Computed values

Within HSE06, an As(Si)-F(C) pair in 4H-carborundum (4H polytype, charge +1, spin 1/2, on the hexagonal site of Si and the quasi-cubic site of C, about C1 symmetry, nucleus: Si with 4 C at 1.88 to 1.90 Å, 2.96 Å from the atom with the most spin) (remark: the isotropic part lacks core polarization) is found to have a principal ²⁹Si hyperfine value (smallest in size) of -24.9 MHz, a principal ²⁹Si hyperfine value (middle in size) of -26.0 MHz and a principal ²⁹Si hyperfine value (largest in size) of -31.4 MHz.
A Ga(Si)-Se(Si) pair in diamond cubic elemental silicon (charge 0, spin 1/2, about C3v symmetry, nucleus: Si with 4 Si at 2.36 Å, 4.49 Å from the atom with the most spin, mean of 3 alike) was studied in HSE06 (remark: probably depends on the cell's size; the isotropic part lacks core polarization), where its principal ²⁹Si hyperfine value (smallest in size) equals -10.0 MHz, its principal ²⁹Si hyperfine value (middle in size) equals -10.2 MHz and its principal ²⁹Si hyperfine value (largest in size) equals -10.3 MHz.